Simulation summary

Compound  Space group  Method  Result
LaCu₂InO₅  Pc  r2SCAN meta-GGA  D_calc 6.33 g/cm3; energy relative to competing phases 83 meV atom⁻¹; E_coh per atom 4.96 eV/atom
ThCr₂Si₂  I4/mmm  r2SCAN meta-GGA  mean atomic volume 18.0 Å3/atom